RbLuBeS3 (space group Cmcm)
functional: r2SCAN
formation energy: -1.79 eV per atom

HfNbMo14 (space group Cmmm)
functional: r2SCAN
formation energy: -0.04 eV per atom

C4H18B10N2 (space group C2/c)
functional: r2SCAN+rVV10
formation energy: -0.08 eV per atom

bilayer manganite Ca2LaMn2O7
functional: r2SCAN+U
formation energy: -2.87 eV per atom

Cu2AuAl (space group P4/mmm)
functional: r2SCAN
formation energy: -0.22 eV per atom

MgCuAgIn (space group F-43m)
functional: r2SCAN
formation energy: -0.10 eV per atom

K4OsO6 (space group R-3c)
functional: r2SCAN
formation energy: -1.57 eV per atom

Pb4I3Br5 (space group P3m1)
functional: r2SCAN+rVV10
formation energy: -0.91 eV per atom

TiCuZnIn (space group Pmmm)
functional: r2SCAN
formation energy: -0.13 eV per atom

Co4Ni8Cu (space group C2/m)
functional: r2SCAN
formation energy: 0.02 eV per atom

Ti2VNi (space group P4/mmm)
functional: r2SCAN
formation energy: -0.20 eV per atom

Y2RhAgC (space group P4/mmm)
functional: r2SCAN
formation energy: -0.53 eV per atom

BaCo2Ga3Al6 (space group P6/mmm)
functional: r2SCAN
formation energy: -0.38 eV per atom

La2In8Al (space group P4/mmm)
functional: r2SCAN
formation energy: -0.41 eV per atom

C10H12ClNO (space group P-1)
functional: r2SCAN+rVV10
formation energy: -0.20 eV per atom

PbGd2F8 (space group C2/m)
functional: r2SCAN
formation energy: -3.88 eV per atom